DFT results

compound & case & theory & remark & orders of magnitude by which uptake on W(110) is faster than on AlN at 150 °C & orders of magnitude by which uptake on W(110) is faster than on AlN at 250 °C & orders of magnitude by which uptake on W(110) is faster than on AlN at 350 °C \\
\hline
bare W(110) vs. AlN(0001) with every outermost Al atom capped, NH₂:NH₃ = 3:1 & initial uptake of tetrakis(dimethylamido)hafnium after the inhibitor 3-hexyne (100 Pa; a layer with a one-molecule gap in each cell wherever it stays), under 10 Pa of precursor & transition-state theory on r²SCAN+rVV10 (no better than guessing on published processes) & this method missed its lab check on sticking probabilities; first steps on ideal surfaces, not a film's selectivity; this approach missed its lab check on selectivity; uptake on W(110) is rough & 0.8 & 0.2 & -0.2 \\